First-principles data

When a magnesium–magnesium defect pair (Mg(Hf)–Mg(Hf)) in o-HfO₂ (No. 29) (charge -1, spin 1/2, about C1 symmetry, nucleus: O with 3 Hf at 2.12 to 2.21 Å and 1 Mg at 2.16 Å, 2.99 Å from the atom with the most spin) is calculated with DD-PBE0 on HSE06 geometries (remark: this charge is never the stable one; the electron may be partly the host's own), the isotropic ¹⁷O HFCC is -3.31 MHz, the A_dip(¹⁷O) (A∥ = A_iso + 2A_dip) is -3.89 MHz, the ¹⁷O CQ is 1.21 MHz and the net spin within the atom's Voronoi cell is 0.021 electrons. We ran HSE06 on a carbon–zinc defect pair (C(O)–Zn(Al)) in corundum (Al₂O₃) (charge -1, spin 1, about C1 symmetry, nucleus: O with 3 Al at 1.82 to 1.93 Å and 1 Zn at 1.96 Å, 2.88 Å from the atom with the most spin) and found that its isotropic ¹⁷O HFCC is -14.4 MHz, its A_dip(¹⁷O) (A∥ = A_iso + 2A_dip) is -2.95 MHz, its ¹⁷O CQ is 2.23 MHz, its asymmetry of the EFG tensor is 0.37, its net spin within the atom's Voronoi cell is 0.038 electrons and its atomic s spin population ρs (PAW sphere) is 0.003 electrons. When Si on Zr's site next to Si on Zr's site in monoclinic ZrO2 (P21/c) (charge +1, spin 1/2, about C1 symmetry, nucleus: O with 2 Si at 1.66 to 1.88 Å and 1 Zr at 2.37 Å, 4.26 Å from the atom with the most spin) is calculated with HSE06, the isotropic ¹⁷O HFCC is -2.39 MHz, the A_dip(¹⁷O) (A∥ = A_iso + 2A_dip) is -3.56 MHz, the net spin within the atom's Voronoi cell is 0.019 electrons and the integrated p spin density inside the atomic PAW sphere is 0.017 electrons.